[r2SCAN+D3(BJ)] NbSnSSe3 (space group P3m1): electronic DOS in a window of about ±0.2 eV centered on the Fermi energy = 0.624 states/eV per atom
[LAK] intermetallic Y2InCu3 (space group P4mm): electronic DOS in a window of about ±0.2 eV centered on the Fermi energy = 0.573 states/eV per atom
[HSE06+D3(BJ)] GaPSiSe (space group P3m1), using the GaPSiS cell parameters: calculated direct band gap = 2.668 eV
[LDA] Pb3Bi2S6 (space group R-3m): electron effective mass = 0.21 m₀
[r²SCAN] barium calcium nitride (BaCaN4) (space group C2), (001)-plane biaxial strain: -3%, cell clamped out of plane: wavenumber of the lowest-lying optical phonon at the Brillouin zone centre (negative if imaginary) = 133.4 cm^-1
[r2SCAN+rVV10] intermetallic Fe9Al2Zn (space group P-3m1): magnetic moment = 1.8 μB per atom
[LDA] Ba4C3F (space group Pm-3m) (remark: doubtful: the cell is unstable against strain in DFT): C11 = 24.57 GPa, C12 = 66.93 GPa, C44 = 21.90 GPa
[vdW-DF2] TaGaSeCl4 (space group C2): calculated direct band gap = 2.153 eV
[LDA] intermetallic Hf2ZrRh (space group P4/mmm): enthalpy of formation = -0.5 eV/atom
[HSE06] wurtzite ZnO, +1.5% shear deformation between [0001] and [11-20]: calculated energy gap = 2.5 eV; vs experiment: unstrained ZnO (wurtzite, P63mc): band gap 3.44 eV (direct, low temperature)
[GGA-PBEsol] Ga2Al3N5 (space group Imm2): average volume per atom = 11 Å³/atom
[r²SCAN] In5As2Sb3 (space group R3m): wavenumber of the lowest-lying optical phonon at the Brillouin zone centre (negative if imaginary) = 27.05 cm^-1, κl,avg (300 K) = 10.88 W m-1 K-1, κ_lat ⊥ c at 300 K = 11.58 W m-1 K-1, isotopically pure lattice thermal conductivity κ_pure at 300 K, averaged over x, y and z = 10.92 W m-1 K-1
[GGA-PBEsol] In4BP4Bi (space group Imm2): electronic DOS in a window of about ±0.2 eV centered on the Fermi energy = 0.115 states/eV per atom
[GGA-PBEsol] Ge7C (space group Cm): enthalpy of formation = 0.3 eV/atom
[HSEsol] calcium strontium arsenide (CaSr2As2) (space group P-3m1): calculated direct band gap = 1.141 eV
[GGA-PBEsol] beryllium zinc telluride (BeZnTe2) (space group Pmn21) (remark: without LO-TO splitting): maximum zone-center phonon frequency (no LO-TO splitting) = 488 cm^-1